Simulation summary

At the the study of adsorption in HSE06+D4 (starting from r2SCAN's structures) level, the (11-22) surface of Ti5Si3C (space group P63/mcm) shows an adsorption energy of H by HSE06+D4 of -1.13 eV.
At the the study of adsorption in HSE06+D4 (starting from r2SCAN+rVV10's structures) level, the (0001) surface of SrSn2P2 (space group R-3m) (remark: at this coverage) shows an adsorption energy of H by HSE06+D4 of 1.11 eV.
According to the study of adsorption in HSE06+D4 (starting from r2SCAN+rVV10's structures), the (010) facet of CsYZnTe3 (space group Cmcm, no. 63) (remark: at this coverage) has an adsorption energy of H by HSE06+D4 of 1.72 eV.
According to the study of adsorption in HSE06+D4 (starting from r2SCAN's structures), the (102) facet of Cu3Be (space group P4/mmm, no. 123) has an adsorption energy of H by HSE06+D4 of -0.52 eV.
At the the study of adsorption in HSE06+D4 (starting from r2SCAN's structures) level, the (001) surface of SrZrO3 (space group Pnma) shows an adsorption energy of H by HSE06+D4 of 0.82 eV.
At the the study of adsorption in HSE06+D4 (starting from r2SCAN+rVV10's structures) level, the (0001) facet of AgSbP2Te6 (space group R-3, no. 148) (remark: at this coverage) shows an adsorption energy of H by HSE06+D4 of 0.69 eV.
At the the study of adsorption in HSE06+D4 (starting from r2SCAN's structures) level, the (010) facet of Sr3Bi2O (space group Pbam, no. 55) (slab: large) (remark: at this coverage) shows an adsorption energy of H by HSE06+D4 of -0.52 eV.
At the the study of adsorption in HSE06+D4 (starting from r2SCAN's structures) level, the (201) facet of MgZr2S4 (space group Cmmm, no. 65) shows an adsorption energy of H by HSE06+D4 of 0.04 eV.
At the the study of adsorption in HSE06+D4 (starting from r2SCAN's structures) level, the (201) surface of W3B2 (space group P4/mbm) shows an adsorption energy of H by HSE06+D4 of -0.89 eV.
At the the study of adsorption in HSE06+D4 (starting from r2SCAN's structures) level, the (100) surface of HfZr9In2 (space group Amm2) shows an adsorption energy of H by HSE06+D4 of -1.47 eV, an adsorption energy of OH by HSE06+D4 of -2.705 eV and an adsorption energy of H less that of OH by HSE06+D4 of 1.24 eV.
According to the study of adsorption in HSE06+D4 (starting from r2SCAN's structures), the (20-21) facet of MgNi6Si4 (space group P-6m2, no. 187) (remark: on one of two sides that nearly tie) has an adsorption energy of H by HSE06+D4 of -0.85 eV and an adsorption energy of H less that of CO by HSE06+D4 of 1.11 eV.
At the the study of adsorption in HSE06+D4 (starting from r2SCAN+rVV10's structures) level, the (102) surface of MgBeTe2 (space group I-42d) shows an adsorption energy of H by HSE06+D4 of 1.13 eV.
At the the study of adsorption in HSE06+D4 (starting from r2SCAN's structures) level, the (01-12) facet of ilmenite-type manganese metatitanate shows an adsorption energy of H by HSE06+D4 of 0.25 eV.
At the the study of adsorption in HSE06+D4 (starting from r2SCAN's structures) level, the (0001) facet of Pt3Tl2 (space group P63/mmc, no. 194) shows an adsorption energy of H by HSE06+D4 of -1.02 eV, an adsorption energy of CO by HSE06+D4 of -2.37 eV and an adsorption energy of H less that of CO by HSE06+D4 of 1.35 eV.
According to the study of adsorption in HSE06+D4 (starting from r2SCAN's structures), the (111) facet of Hf2Zn3Al (space group Pmm2, no. 25) (remark: on one of two sides that nearly tie) has an adsorption energy of H by HSE06+D4 of -0.79 eV.
At the the study of adsorption in HSE06+D4 (starting from r2SCAN+rVV10's structures) level, the (110) facet of In2GeTe (space group I-42d, no. 122) shows an adsorption energy of H by HSE06+D4 of 0.19 eV.
According to the study of adsorption in HSE06+D4 (starting from r2SCAN's structures), the (20-1) facet of Hf2CuGe2 (space group C2/m, no. 12) has an adsorption energy of H by HSE06+D4 of -0.69 eV, an adsorption energy of CO by HSE06+D4 of -1.25 eV and an adsorption energy of H less that of CO by HSE06+D4 of 0.56 eV.
At the the study of adsorption in HSE06+D4 (starting from r2SCAN's structures) level, the (041) facet of Ag5Au2Al (space group Pbam, no. 55) shows an adsorption energy of H by HSE06+D4 of -0.11 eV, an adsorption energy of Cl by HSE06+D4 of -1.34 eV and an adsorption energy of H less that of Cl by HSE06+D4 of 1.23 eV.
According to the study of adsorption in HSE06+D4 (starting from r2SCAN's structures), the (110) facet of Ir2ZrSi (space group Pnma, no. 62) has an adsorption energy of H by HSE06+D4 of -1.054 eV.
At the the study of adsorption in HSE06+D4 (starting from r2SCAN+rVV10's structures) level, the (20-1) surface of 1T'-TaTe2 (space group C2/m) shows an adsorption energy of H by HSE06+D4 of 0.27 eV.
According to the study of adsorption in HSE06+D4 (starting from r2SCAN's structures), the (10-10) facet of Ti3VGa2N2 (space group P3m1, no. 156) (remark: on one of two sides that nearly tie) has an adsorption energy of H by HSE06+D4 of -0.65 eV.
At the the study of adsorption in HSE06+D4 (starting from r2SCAN's structures) level, the (10-11) facet of RbMo6Se7 (space group R-3, no. 148) (remark: at this coverage) shows an adsorption energy of H by HSE06+D4 of -0.05 eV, an adsorption energy of OH by HSE06+D4 of 0.24 eV and an adsorption energy of H less that of OH by HSE06+D4 of -0.28 eV.
At the the study of adsorption in HSE06+D4 (starting from r2SCAN's structures) level, the (101) facet of K3Au5In (space group Imma, no. 74) shows an adsorption energy of H by HSE06+D4 of -0.59 eV.
According to the study of adsorption in HSE06+D4 (starting from r2SCAN's structures), the (111) facet of LiIrB (space group Fddd, no. 70) (remark: on one of two sides that nearly tie) has an adsorption energy of H by HSE06+D4 of -1.45 eV and an adsorption energy of H less that of S by HSE06+D4 of 1.29 eV.